Calculated properties

Cu2MnO3 [Cmc21], transition: Curie
functional: PBE linear response, mean field
mean-field Curie temperature by linear response: 422 K

Ba2CrO6Ru [P63mc], transition: Curie
functional: r2SCAN linear response, mean field
mean-field Curie temperature by linear response: 1003 K

Heusler Co2MnSb [Fm-3m], transition: Curie
functional: PBE linear response, mean field
mean-field Curie temperature by linear response: 1345 K

Co5H [I4/m], transition: Curie
functional: PBE linear response, mean field
mean-field Curie temperature by linear response: 1717 K